r2SCAN on r2SCAN+rVV10 geometries predicts that a C atom (in C3H9AlNO; bonded to 3 H and C; one of 2 alike) of the adsorbed product of the step O-AlMe(OiPr)* + NH3 → O-Al(NH2)(OiPr)* + CH4 (earlier: AlMe2(OiPr) monomer binds at O-H and loses Me as CH4) on (101) surface of α-cristobalite SiO$_{2}$ with a single-silanol density of 4.9 nm⁻² (coverage 0.61 per nm²) (remark: the product may have lower forms) has a ground-state partial charge on C from Bader analysis of 0.05 e, a QTAIM charge of C in the presence of the core hole, including the hole's charge of -1.09 e, a screening electrons gained by the adsorbate with the core hole (Bader count, which overstates charge transfer) of 0.06 and a spread of initial-state C 1s binding-energy shifts over like sites (maximum minus minimum) of 0.33 eV.
r2SCAN on r2SCAN+rVV10 geometries gives a C atom (bonded to O and Co) of intact adsorbed CoCp(CO)2 on hydroxylated monoclinic HfO2(-111), with 2.3 terminal OH and 2.3 bridging OH per nm² (coverage 0.76 per nm²) (remark: a bond of the surface opens) a ground-state partial charge on C from Bader analysis of 0.88 e.
r2SCAN on r2SCAN+rVV10 geometries predicts that a C atom (bonded to H and 2 C, and to 2 Ru of the surface) of intact adsorbed 3-hexyne on Ru(0001) with one fcc-bound H atom per top-layer Ru atom (coverage 0.99 per nm²) (remark: at best metastable, as a reacted form is lower; a bond of the surface opens) has a ground-state partial charge on C from Bader analysis of -0.17 e, a QTAIM charge of C in the presence of the core hole, including the hole's charge of -1.15 e and a screening electrons gained by the adsorbate with the core hole (Bader count, which overstates charge transfer) of 0.81.
r2SCAN on r2SCAN+rVV10 geometries gives a C atom (in C5H2F6O2; bonded to 2 C and O) of reacted hexafluoroacetylacetone (enol) (inserted into a surface Si-Si bond) on Si(100)-(2×1), with one OH and one H on each dimer, and every OH on the same side of the row (coverage 0.85 per nm²) (remark: other products may be lower) a ground-state partial charge on C from Bader analysis of 0.46 e.
r2SCAN on r2SCAN+rVV10 geometries gives a C atom (in C6H8Ru; bonded to H, 2 C and Ru; one of 4 alike) of reacted (benzene)(1,3-cyclohexadiene)ruthenium (split into C6H8Ru (on Mo and O) and C6H6 (with no bond to the surface)) on Mo(110), with half a layer of O in threefold hollows (2×1) (coverage 0.89 per nm²) (remark: other products may be lower) a ground-state partial charge on C from Bader analysis of -0.16 e, a QTAIM charge of C in the presence of the core hole, including the hole's charge of -1.24 e, a screening electrons gained by the adsorbate with the core hole (Bader count, which overstates charge transfer) of 0.78 and a spread of initial-state C 1s binding-energy shifts over like sites (maximum minus minimum) of 0.26 eV.
r²SCAN gives F in an interstitial position in 4H-SiC (4H polytype, charge +1) a Bader effective charge of an individual C atom at a distance of 1.5 Å from the defect center of -1.54 e, a Bader effective charge of an individual Si atom at a distance of 1.7 Å from the defect center of 2.83 e, a Bader effective charge of an individual C atom at a distance of 2.3 Å from the defect center of -2.73 e, a Bader effective charge of an individual Si atom at a distance of 2.4 Å from the defect center of 2.75 e, a Bader effective charge of an individual Si atom at a distance of 2.5 Å from the defect center of 2.75 e and a Bader effective charge of an individual C atom at a distance of 2.6 Å from the defect center of -2.76 e.
r2SCAN on r2SCAN+rVV10 geometries predicts that a C atom (bonded to O and 2 C) of intact adsorbed hexafluoroacetylacetone (enol) on β-Si$_{3}$N$_{4}$(0001) surface with 6.0 NH$_{2}$ and 6.0 NH groups per nm² (coverage 0.67 per nm²) (remark: at best metastable, as a reacted form is lower) has a ground-state partial charge on C from Bader analysis of 0.81 e, a QTAIM charge of C in the presence of the core hole, including the hole's charge of -0.40 e and a screening electrons gained by the adsorbate with the core hole (Bader count, which overstates charge transfer) of 0.17.
r2SCAN on r2SCAN+rVV10 geometries predicts that a C atom (bonded to 3 H and N; one of 8 alike) of intact adsorbed Sn(NMe2)4 on Ir(111) (clean surface) (coverage 0.98 per nm²) (remark: partly dissociated, with a bond stretched by over 18%; at best metastable, as a reacted form is lower) has a ground-state partial charge on C from Bader analysis of 0.36 e and a spread of initial-state C 1s binding-energy shifts over like sites (maximum minus minimum) of 0.44 eV.
r2SCAN on r2SCAN+rVV10 geometries gives a C atom (in C12H33HfN4; bonded to 2 H, N and C; C-N 1.46 Å, C-C 1.53 Å; one of 3 alike) of reacted Hf(NEtMe)4 (turned into C12H33HfN4 (with H from the slab, on O)) on am-Al$_{2}$O$_{3}$ with a surface OH concentration of 7.2 per nm² (coverage 0.45 per nm²) (remark: one small patch, and a learned potential made the glass; the surface is metastable, as it has a lower form; other products may be lower) a ground-state partial charge on C from Bader analysis of 0.42 e, a QTAIM charge of C in the presence of the core hole, including the hole's charge of -0.74 e, a screening electrons gained by the adsorbate with the core hole (Bader count, which overstates charge transfer) of 0.07 and a spread of initial-state C 1s binding-energy shifts over like sites (maximum minus minimum) of 0.10 eV.
r2SCAN on r2SCAN+rVV10 geometries predicts that a C atom (in C2H5N; bonded to 2 H and N, and to Ru of the surface) of reacted Ta(NMe2)5 (split into C8H24N4Ta (on Al and Ru), C2H5N (on Al and Ru) and H (on Ru)) on clean RuAl(110) (coverage 1.00 per nm²) (remark: other products may be lower) has a ground-state partial charge on C from Bader analysis of 0.32 e, a QTAIM charge of C in the presence of the core hole, including the hole's charge of -0.73 e and a screening electrons gained by the adsorbate with the core hole (Bader count, which overstates charge transfer) of 0.84.